First-principles data

Compound & System & Theory & Remark & Result \\
\hline
isolated Na⁰–K⁰ atom pair & lowest electronic state found, relative to the separate atoms & scalar-relativistic MP2 & not checked against measurements & V(r = 0.125 Å) 10550.5 eV; V(r = 0.15 Å) 7732.2 eV; V(r = 0.2 Å) 4491.3 eV; V(r = 0.25 Å) 2819.2 eV; V(r = 0.3 Å) 1894.5 eV; V(r = 0.35 Å) 1351.1 eV \\
isolated Ge⁰–Cd⁰ atom pair & lowest electronic state found, relative to the separate atoms & scalar-relativistic r2SCAN & not checked against measurements & V(r = 0.8 Å) 444.3 eV; V(r = 0.9 Å) 280.6 eV; V(r = 1 Å) 174.9 eV; V(r = 1.1 Å) 108.8 eV; V(r = 1.2 Å) 68.34 eV; V(r = 1.3 Å) 43.42 eV \\